Calculated properties

At the GGA-PBEsol level, Sr2InBiO6 (C2/m) (remark: without LO-TO splitting) shows a highest zone-center phonon of 643 cm⁻¹.